DFT results

formula & method & result \\
\hline
TiC on a 2.5 nm/0.4 nm HfO$_2$/SiO$_2$ gate dielectric (3 N in the O plane) & LDA & V$_T$ -0.141 V; log₁₀ of the gate dielectric leakage -3.26 A/cm²; Φ$_m$,eff 4.06 eV; work of separation W$_{sep}$ 7.62 J/m2 \\
TiN electrode on a dielectric bilayer of 2.1 nm HfO$_2$ and 0.5 nm SiO$_2$ with 1 tantalum, 3 nitrogen and 4 hafnium atoms in the capping, oxygen and contact planes respectively & drift-diffusion with the PBEsol/HSE06 barrier & V$_T$ 0.197 V; areal carrier density in the channel 8.81 10¹²/cm² \\
HfN/2.5 nm HfO$_2$/0.4 nm SiO$_2$ gate stack (cap plane: 2 Al, O plane: 2 N) & drift-diffusion with the PBEsol/HSE06 barrier & V$_T$ 0.921 V \\
MOS stack (gate MoC, dielectric 1.8 nm HfO$_2$, IL 0.7 nm SiO$_2$) with 3 Al and 1 Ga at the contact plane and 3 N at the O plane & PBE & V$_T$ 0.678 V; log₁₀ of the gate dielectric leakage -6.28 A/cm²; Φ$_m$,eff 4.88 eV; work of separation W$_{sep}$ 5.92 J/m2 \\